Computed values

When SnHf3O8 (space group P3m1) (+0.8% biaxial strain in the (0001) plane) is calculated with LDA, the cell volume per atom is 29 Å³ per atom.

We ran PET-OMAD-S (machine-learned potential) on Tl₂Ga₂SSe₃ (space group P3m1) (remark: doubtful: it includes the strain energy of another functional's geometry) and found that its E_form is -0.3 eV atom⁻¹.

We ran PBE+D3(BJ) on MoSSe (space group P6₃mc) ((0001) in-plane biaxial strain of +2.25%) and found that its lowest optical phonon frequency at Γ (imaginary shown as negative) is 30.60 cm⁻¹ and its mean high-frequency relative permittivity is 14.07.

When ZrTa₂C₃ (space group C2/m) (Immm ordering) is calculated with r2SCAN, the density of states within about 0.4 eV of the Fermi energy is 0.274 states/eV per atom.

We ran PBEsol on Y2V2AlSb (space group Amm2) (remark: not the ground state) and found that its theoretical density is 5.604 g cm⁻³, its average nearest-neighbor distance is 2.766 Å, its cell parameter a is 5.798 Å, its unit-cell parameter b is 4.084 Å, its lattice parameter c is 10.72 Å and its V-site bond length averaged over the 5 nearest neighbours is 2.670 Å.

We ran PBE on AlCu (space group R3̄m) and found that its density of states within about 0.2 eV of the Fermi energy is 0.318 states/eV per atom.

We ran PBE on a 2D sheet of tin selenide (both in-plane lattice constants changed by +0.75%) and found that its average nearest-neighbor distance is 2.714 Å, its out-of-plane distance between the outermost atoms is 2.720 Å, its shortest Se–X distance (X in the first shell) is 2.714 Å and its distance from selenium to the furthest atom in its first coordination sphere is 3.074 Å.

When alpha-lithium aluminate (space group R3̄m) (+2.4% (0001) biaxial strain, out-of-plane dimension fixed) is calculated with PBEsol, the static k value is 13.

We ran PET-MAD-S 1.6 (machine-learned potential) on TaNbC₂ (space group P3̄m1) and found that its G_Hill is 129.2 GPa, its VRH-averaged elastic modulus E is 328.6 GPa, its frequency of the highest optical mode at Γ in the computed cell is 616.0 cm⁻¹, its total-energy difference E − E(ordered P3m1) is 4.745 meV atom⁻¹, its Poisson's ratio from the Hill-averaged bulk and shear moduli is 0.272 and its polycrystalline longitudinal sound velocity is 6.117 km/s.

When zinc oxide (space group P4/nmm) is calculated with LDA (remark: doubtful: it relaxed to a cell whose proportions differ from the given one's by over 8%), the lowest optical phonon frequency at Γ (imaginary shown as negative) is -317.4 cm⁻¹.

When Mg₃Al₂N₄ (space group C2/c) ([001] axis strained uniaxially by -3%) is calculated with PET-MAD-S 1.6 (machine-learned potential), the cell volume per atom is 11 Å³ per atom.

When GeBi₄Te₇ (space group P3̄m1) ((0001) in-plane biaxial strain of +1%) is calculated with vdW-DF-cx, the orientationally averaged effective hole mass (harmonic average) is 0.071 m₀, the E_strained − E_unstrained is 1.573 meV atom⁻¹ and the average in-plane stress (tensile positive) is 0.689 GPa.

When InGaAl₂Sb₄ (space group Cm) is calculated with SCAN, the cell volume per atom is 30 Å³ per atom.

We ran PET-MAD-S 1.6 (machine-learned potential) on Ta₂Ru₂IrCo₃ (space group C2/m) ((001) in-plane biaxial strain of +1.5%) and found that its cell volume per atom is 14 Å³ per atom.

When Cr5PtNi4 (space group P4/mmm) is calculated with SevenNet-0 (machine-learned potential), the cell volume per atom is 12 Å³ per atom.

We ran GFN1-xTB (tight binding) on Ga₂AlAs₃ (space group Imm2) ((001) in-plane biaxial strain of -0.75%) and found that its cell volume per atom is 23 Å³ per atom.

When Pt2Pd2GeSi (space group Pmmm) is calculated with SevenNet-l3i5 (machine-learned potential), the lowest optical phonon frequency at Γ (imaginary shown as negative) is 68.92 cm⁻¹.

We ran PET-OMAD-S (machine-learned potential) on TaNbAsP (space group Imm2) (-3.6% (010) biaxial strain, out-of-plane dimension fixed) and found that its E_strained − E_unstrained is 55.58 meV atom⁻¹ and its average in-plane stress (tensile positive) is -16.55 GPa.

We ran PBE+U on Rb₂Co₃MnF₁₂ (space group R3̄m) and found that its highest spin moment of any atom is 3.330 μ_B.

When SrTiO3 (space group R3m) (on the lattice of BaTiO3) is calculated with GW (G0W0 from LDA), the computed smallest direct gap is 4.743 eV. In the lab, unstrained SrTiO3 (cubic perovskite) shows a smallest direct gap of 3.75 eV (298 K, Gamma-Gamma).

We ran PBE on MgCu₂O₄ (space group I4₁/a) (at p = 3 GPa) and found that its orientationally averaged effective hole mass (harmonic average) is 2.902 m₀.

We ran PBE+D3(BJ) on Mo4SSe5Te2 (space group P3m1) (+0.8% biaxial strain in the (0001) plane) and found that its cell volume per atom is 21 Å³ per atom.

When tungsten trisulfide (space group Pm3̄m) ((001) in-plane biaxial strain of +1.5%) is calculated with PBEsol (remark: without LO-TO splitting), the highest phonon wavenumber at q = 0 (without LO–TO splitting) is 384 cm⁻¹.

When TiSnO₄ (space group Pnc2) ([010] axis strained uniaxially by -2.4%) is calculated with PBEsol, the cell volume per atom is 11 Å³ per atom.

We ran PBE on Cd₄ZnSe₄Te (space group R3m) and found that its compression modulus is 44 GPa.

We ran PBEsol on InGa₂P₃ (space group Cm) ([100] axis strained uniaxially by +1.5%) and found that its distance from gallium to the furthest atom in its first coordination sphere is 2.413 Å and its mean lateral strain ε_lat is -0.378 %.

We ran MACE-MPA-0 (machine-learned potential) on CrFeCo₃Cu₃ (space group P4̄m2) and found that its G_Hill is 73.90 GPa, its VRH-averaged elastic modulus E is 191.2 GPa, its elastic tensor component C11 is 203.6 GPa, its elastic tensor component C12 is 117.3 GPa, its elastic tensor component C13 is 131.8 GPa and its elastic tensor component C33 is 225.3 GPa.

We ran PBE+D3(BJ) on InBPSb (space group R3m) (at p = 3 GPa) (remark: without LO-TO splitting) and found that its highest phonon wavenumber at q = 0 (without LO–TO splitting) is 707 cm⁻¹.

We ran PET-OMat-S (machine-learned potential) on LiGaSTe (space group Pm) (remark: doubtful: the cell's symmetry or starting geometry may have kept it from a lower structure; without LO-TO splitting) and found that its highest phonon wavenumber at q = 0 (without LO–TO splitting) is 491 cm⁻¹.

We ran r2SCAN+rVV10 on Ti2CS2 (space group I4/mmm) (on the lattice of Hf2CS2) and found that its average nearest-neighbor distance is 2.349 Å and its Ti-site bond length averaged over the 2 nearest neighbours is 2.167 Å.

We ran optB88-vdW on SnSi₂ (space group I4/mmm) (remark: doubtful: it relaxed to a cell whose proportions differ from the given one's by over 8%) and found that its E_form is 0.5 eV atom⁻¹.

We ran SevenNet-0 (machine-learned potential) on HfNb₂CN₂ (space group P3m1) and found that its lowest optical phonon frequency at Γ (imaginary shown as negative) is 90.76 cm⁻¹.